Calculated properties

crystal	case	functional	remark	result
gaseous SeHBr⁺	doublet, cation of: bromohydridoselenium	ωB97X-D3(BJ)	-	d(Se–H) 1.479 angstrom; d(Se–Br) 2.202 angstrom; ∠Br–Se–H 96 degrees
TiN(111) surface with 1 ML of NH at the lattice positions of the next N layer	bis(ethylcyclopentadienyl)ruthenium adsorbed, 0.93 nm² surface unit cell	optB88-vdW//r2SCAN+rVV10	not checked against measurements	molecular ΔE_ads (negative for binding) -1.19 eV